With HISS, we obtain for In-for-As substitution near the interface of HfO2 with In-terminated InAs(001) (5.0 Å into the InAs from interface 2, the lower cation-terminated (001) face of InAs against HfO2, at a site bonded to 4 In) (remark: one site in one model; shallow levels aren't counted; includes a wider rearrangement of the stack; its depth differs with its charge) a stable charge with the Fermi level at the VBM of InAs of 4 e and a stable charge with the Fermi level at the CBM of InAs of -1 e.